compound & space group & case & method & remark & result \\
\hline
Sc$_{2}$CdIn & No. 225 & - & BEEF-vdW & - & lowest optical phonon at the zone centre (negative if imaginary) 111.9 cm⁻¹ \\
Ga$_{3}$In$_{2}$As$_{4}$Sb & No. 160 & - & PET-OMat-S+D3(BJ) (machine-learned potential) & - & lowest optical phonon at the zone centre (negative if imaginary) 29.04 cm⁻¹ \\
Bi$_{2}$GeO$_{5}$ & No. 36 & +1% equibiaxial strain in (001) & DFT-r2SCAN & - & lowest optical phonon at the zone centre (negative if imaginary) 50.83 cm⁻¹; mean electronic relative permittivity 4.801; long-wavelength refractive index (mean over directions) 2.191 \\
CdGaAsSe & No. 160 & at the lattice parameters of CdInAsSe & DFT-r2SCAN & - & lowest optical phonon at the zone centre (negative if imaginary) 51.40 cm⁻¹ \\
SrPd$_{2}$Al$_{3}$ & No. 191 & at the lattice parameters of SrCu$_{2}$Al$_{3}$ & DFT-PBEsol & - & lowest optical phonon at the zone centre (negative if imaginary) 107.6 cm⁻¹ \\
Al$_{2}$BiSbTe$_{4}$ & No. 10 & - & HSEsol & - & lowest optical phonon at the zone centre (negative if imaginary) -40.92 cm⁻¹ \\
RbAlC$_{2}$O$_{6}$ & No. 148 & - & DFT-PBEsol & - & lowest optical phonon at the zone centre (negative if imaginary) 88.63 cm⁻¹; mean electronic relative permittivity 2.610; mean lattice thermal conductivity at 300 K 3.892 W/(m K); lattice thermal conductivity across the c axis at 300 K 5.019 W/(m K); lattice thermal conductivity along the c axis at 300 K 1.637 W/(m K); mean lattice thermal conductivity at 300 K with a single isotope of each element 3.914 W/(m K) \\
1T-palladium disulfide & - & - & DFT (LDA) & doubtful: it relaxed to a cell whose proportions differ from the given one's by over 8% & lowest optical phonon at the zone centre (negative if imaginary) 207.6 cm⁻¹ \\
zinc tungsten oxide & No. 88 & - & DFT-r2SCAN & - & lowest optical phonon at the zone centre (negative if imaginary) -75.71 cm⁻¹ \\
NiCuAl2 & R3m & - & DFT-PBEsol & - & lowest optical phonon at the zone centre (negative if imaginary) 108.6 cm⁻¹; resistivity from phonons at 300 K (in the basal plane) 11.41 μΩ cm; resistivity from phonons at 300 K (along c) 5.945 μΩ cm; electron-phonon coupling constant λ 0.261; electrons' mean free path at 300 K 14.56 nm \\
W$_{2}$TiMoS$_{8}$ & No. 25 & - & rVV10 & - & lowest optical phonon at the zone centre (negative if imaginary) 24.29 cm⁻¹ \\
Nb$_{5}$Fe & No. 123 & under biaxial strain of +1.6% in the (001) plane, other dimensions fixed & MACE-MPA-0 (machine-learned potential) & - & lowest optical phonon at the zone centre (negative if imaginary) 59.73 cm⁻¹ \\
Ba$_{2}$CdH$_{6}$ & No. 164 & at the lattice parameters of Ba$_{2}$MgH$_{6}$ & DFT-r2SCAN & - & lowest optical phonon at the zone centre (negative if imaginary) 84.14 cm⁻¹; mean electronic relative permittivity 5.240; long-wavelength refractive index (mean over directions) 2.289 \\
Fe2AlSi & P4/mmm & -3.6% biaxial strain in the (100) plane, other dimensions held & DFT-PBEsol & - & lowest optical phonon at the zone centre (negative if imaginary) 250.1 cm⁻¹ \\
YGaO$_{2}$S & No. 99 & - & DFT-r2SCAN & - & lowest optical phonon at the zone centre (negative if imaginary) 167.4 cm⁻¹; mean lattice thermal conductivity at 300 K 15.51 W/(m K); lattice thermal conductivity across the c axis at 300 K 17.33 W/(m K); lattice thermal conductivity along the c axis at 300 K 11.86 W/(m K); mean lattice thermal conductivity at 300 K with a single isotope of each element 15.58 W/(m K) \\
Lu$_{2}$AgSn & No. 225 & - & PET-OMat-S (machine-learned potential) & - & lowest optical phonon at the zone centre (negative if imaginary) 70.44 cm⁻¹ \\
K$_{2}$Li$_{2}$SeTe & No. 99 & - & DFT-r2SCAN & - & lowest optical phonon at the zone centre (negative if imaginary) 80.16 cm⁻¹; mean electronic relative permittivity 3.927; long-wavelength refractive index (mean over directions) 1.982; birefringence (extraordinary less ordinary index) -0.053 \\
LiCdPTe$_{4}$ & No. 82 & -2.4% axial strain in the [110] direction & DFT-PBEsol & - & lowest optical phonon at the zone centre (negative if imaginary) 23.18 cm⁻¹ \\
gahnite (zinc aluminate) & - & -2.25% strain along the [110] axis, no transverse cell relaxation & DFT-PBEsol & - & lowest optical phonon at the zone centre (negative if imaginary) 189.2 cm⁻¹ \\
YAu & No. 63 & - & DFT-PBEsol & - & lowest optical phonon at the zone centre (negative if imaginary) 70.88 cm⁻¹ \\
LiGeNO & No. 59 & - & MACE-MPA-0 (machine-learned potential) & - & lowest optical phonon at the zone centre (negative if imaginary) 164.7 cm⁻¹ \\
AlInS$_{2}$ & No. 166 & - & MACE-MPA-0 (machine-learned potential) & - & lowest optical phonon at the zone centre (negative if imaginary) -52.77 cm⁻¹ \\
RuB & P-6m2 & -2% biaxial strain in the (10-10) plane & DFT-r2SCAN & - & lowest optical phonon at the zone centre (negative if imaginary) 572.8 cm⁻¹ \\
VSTe & No. 156 & - & r2SCAN+D3(BJ) & - & lowest optical phonon at the zone centre (negative if imaginary) 20.42 cm⁻¹ \\
La$_{2}$SbTe & No. 123 & - & DFT (LDA) & - & lowest optical phonon at the zone centre (negative if imaginary) 56.61 cm⁻¹ \\
LaZrAg$_{2}$Sb$_{2}$ & No. 164 & - & DFT-HSE06 & - & lowest optical phonon at the zone centre (negative if imaginary) 59.08 cm⁻¹ \\
NbSTe & No. 156 & - & rVV10 & - & lowest optical phonon at the zone centre (negative if imaginary) 19.40 cm⁻¹ \\
Sc$_{2}$SnSiO$_{7}$ & No. 8 & - & DFT-r2SCAN & - & lowest optical phonon at the zone centre (negative if imaginary) 89.41 cm⁻¹; mean electronic relative permittivity 3.483; long-wavelength refractive index (mean over directions) 1.866 \\
ScLaYAg & No. 99 & - & DFT-PBEsol & - & lowest optical phonon at the zone centre (negative if imaginary) 79.75 cm⁻¹ \\
stannite CZGeS & - & +2.4% axial strain in the [001] direction & MACE-MPA-0+D3(BJ) (machine-learned potential) & - & lowest optical phonon at the zone centre (negative if imaginary) 74.36 cm⁻¹ \\
Ag$_{5}$Pd & No. 189 & - & PET-OMAD-S (machine-learned potential) & - & lowest optical phonon at the zone centre (negative if imaginary) 79.26 cm⁻¹ \\
In$_{2}$Mg & No. 12 & - & DFT-r2SCAN & - & lowest optical phonon at the zone centre (negative if imaginary) 54.44 cm⁻¹ \\